Calculated properties

formula & case & theory & surface energy [J/m2] \\
\hline
m-HfO$_2$ (010) & film thickness 5.2 Å & DFT-PBE & 2.40 \\